Calculated properties

Compound & System & Theory & Remark & Result \\
\hline
Si2N2O on (001) silicon & N atom (bonded to 1 H at 1.03 Å and 3 Si at 1.83 to 1.93 Å; 4.6 Å from the defect's centre; 4.7 Å into the amorphous Si2N2O from the other interface) at an O vacancy (charge +2; 2.8 Å into the amorphous Si2N2O from the interface) in a stack & r2SCAN ΔSCF on HSE06 geometries & atoms' shifts narrowly missed their lab check; one small model of the interface & N 1s BE shift vs. the same atom without the defect 2.45 eV \\
reaction Ru(dmbd)(CO)* → Ru(CO)* + dmbd* on Al/Ru-terminated RuAl(110) & dmbd: 2,3-dimethylbutadiene & r2SCAN+rVV10//rev-vdW-DF2 & the same calculation in rev-vdW-DF2 missed its lab check; close to its periodic image, so may depend on the cell's size; the slab's lower magnetic state isn't used & forward barrier Ea,fwd, referenced to the adsorbed reactant 1.13 eV \\
S on O's site near the interface of amorphous HfO2 on monolayer MoS2 & 1.4 Å into the amorphous HfO2 from interface 2, at a site bonded to 3 Hf & r2SCAN+rVV10 & one site in one model; one charge is only metastable; the glass itself may hold the carrier; includes a wider rearrangement of the stack; not converged with the cell's size; an unsure charge correction; its depth differs with its charge; the same calculation in HSE06 missed its lab check & +6/+4 transition energy above the valence-band top of single-layer MoS2 -0.21 eV; +5/+4 transition energy above the valence-band top of single-layer MoS2 -0.56 eV \\
transition state of the gas-phase protolysis Pt(CH3)2(cod) + H2O2 → Pt(CH3)(OOH)(cod) + CH4 & singlet path; cod: 1,5-cyclooctadiene & ωB97X-D3(BJ) & - & forming H–C bond length 1.35 Å; MBO(H···C) for the bond being formed 0.51 \\
ferroelectric orthorhombic HfO2 & nearest-neighbor Si_Hf–Ti_Hf pair, ground-state structure at each charge state q & DD-r2SCAN & not checked against measurements & relaxation volume of the defect with charge -1, electron chemical potential at the VBM -4.7 Å3; relaxation volume in charge state -1 with the Fermi level at the conduction band minimum -6.5 Å3 \\
β-Si3N4 & nearest-neighbor C_Si–Ge_Si pair, spin magnetic moments of 1 and 0 μB in charge states +1 and 0, respectively, metastable in charge state 0 & r2SCAN & - & ΔQ (+1/0) 3.89 amu^½ Å; maximum atomic displacement between charge states +1 and 0 0.67 Å \\
reaction SiH3CH3* → CH3* + SiH3* on Si-terminated PtSi(011) (axes b < a < c) precovered with 5.1 F per nm² & 1.58 nm² surface supercell & optB88-vdW//rev-vdW-DF2 & the same calculation in rev-vdW-DF2 missed its lab check on clean surfaces' barriers & transition-state energy relative to the gas-phase reactant 1.66 eV \\
antiparallel bilayer of CdI2-type ZnBr2 on HfSe2 sliding from AbC AcB to AbC BaC stacking & registry given bottom first, anions in caps, strained to a shared lattice constant a & r2SCAN+rVV10 & not checked against measurements; rough, as the fitted sliding curve is poor; the shear stress is rough & peak shear stress τ_max, sliding from the AbC AcB stacking 291 MPa \\
Al-P bond oxidation in an aqueous medium with Br2 as the oxidizing agent (AlP represented by an Al(OH)2(H2O)-PH2 cluster) & 3 additional explicit water molecules, 1 M etchant, stepwise oxidation & ωB97M-V/C-PCM//B3LYP-D4 & this method missed its lab check; the change with temperature is unreliable; rough, as its top isn't a saddle; the metal has fewer neighbors than in many solids, so may react far more easily than its film; the metal may hold too few waters; ωB97M-V's barriers on metals are below measured ones & log10(k_Eyring/s⁻¹) per bond at 80 °C with 1 mol/L etchant 11.9 \\
bare (111)-oriented bixbyite In2O3 surface & etch step *OH + *OH → *O + H2O(g) (H2O forming from OH and a neighbouring OH; once the site has reacted with 2 HF), 1.78 nm² supercell & RPBE//r2SCAN+rVV10 & not checked against measurements; the initial surface may have a lower form & reaction energy to separated products 1.99 eV \\
In-Ga-Zn oxide (amorphous, 1:3:6 metal atomic ratio) & Zn atom (neighbours O at 1.89, 2.04 and 2.06 Å; H at 1.66 Å; nearest metal Zn at 2.68 Å; 1.66 Å from the defect) at an O vacancy holding one H (charge +1; as H on metal; the missing O was bonded to 4 Zn; nearest metals Zn at 2.0 Å, Zn at 2.0 Å, Zn at 2.9 Å, Zn at 2.9 Å and Zn at 3.3 Å) & LAK ΔSCF on r2SCAN geometries & not checked against measurements; a learned potential made the glass; without the cell's charged background, about 0.2 eV higher per unit of positive charge & Zn 2p BE shift vs. mean Zn BE of the defect-free film 0.68 eV \\
baddeleyite (ZrO2) & point defect O_i, total magnetization (μB): 0 for q = 0, 1 for q = -1 & HSE06 & a lower electronic state was found; one charge is never the lowest (negative U); one vibration describes it poorly; such values missed their lab check & Huang–Rhys factor in charge state 0, starting from the geometry of charge state -1 70; effective vibrational quantum ħΩ at charge 0 along the generalized coordinate Q between charge states 0 and -1 40 meV; effective vibrational quantum ħΩ at charge -1 along the generalized coordinate Q between charge states 0 and -1 30 meV \\
BP (F-43m) with Si on 3.12% of the P sites (1.3×10²¹ cm⁻³) & periodic array of neutral dopants, at the undoped r2SCAN lattice & r2SCAN & not checked against measurements & spin-orbit correction to the Fermi level's depth below the valence band maximum of the undoped host with rigid bands at the same hole density 0.014 eV \\
all-amorphous HfO2-on-In2O3 stack & O vacancy (charge +2; 1.3 Å into the amorphous In2O3 from the interface; nearest its centre are In at 2.1 Å, O at 2.1 Å and O at 2.3 Å) in a stack & PBEsol on HSE06 geometries & atoms' shifts narrowly missed their lab check; one small model of the interface; includes a wider rearrangement of the stack & initial-state O 1s binding energy shift due to the defect, for a single atom 3.2 Å from the defect centre 0.26 eV; initial-state In 3d binding energy shift due to the defect, for a single atom 3.3 Å from the defect centre 0.17 eV; initial-state In 3d binding energy shift due to the defect, for a single atom 3.6 Å from the defect centre 0.41 eV; initial-state O 1s binding energy shift due to the defect, for a single atom 3.7 Å from the defect centre 0.16 eV \\
monoclinic Ga2O3 & nearest-neighbor Li_Ga–N_O pair, charge +1, at a 3-fold site of O and a 4-fold site of Ga, C1 symmetry, local vibrational mode: the only one, mainly a stretch of O-N & HSE06 at r2SCAN's lattice & its lab check passed, but had no case like this & harmonic frequency 1425 cm⁻¹ \\
amorphous Ga-Zn oxide (Ga:Zn = 1:2) & O atom (neighbours Ga at 1.91 Å (which has 3 O), Zn at 1.94 Å (4 O), Zn at 2.00 Å (4 O), Zn at 2.00 Å (3 O); 2.5 Å from the defect) at an O vacancy holding one H (charge +1; as H on metal; the missing O was bonded to 1 Ga and 3 Zn; nearest metals Ga at 1.7 Å, Zn at 2.2 Å, Zn at 2.3 Å, Zn at 2.6 Å and Zn at 3.4 Å) & r2SCAN & such values missed their lab check; a learned potential made the glass & ¹⁷O C_Q -2.47 MHz; EFG asymmetry parameter η 0.54 \\